First-principles data

AlIn<sub>3</sub>B<sub>2</sub>P<sub>2</sub>As<sub>4</sub> (C2, #5) by PBE+D3(BJ) (remark: doubtful: it includes the strain energy of another functional's geometry) => mixing enthalpy with respect to I-4m2 In<sub>2</sub>BPAs<sub>2</sub> and I-4m2 Al<sub>2</sub>BPAs<sub>2</sub> 3.697 meV atom⁻¹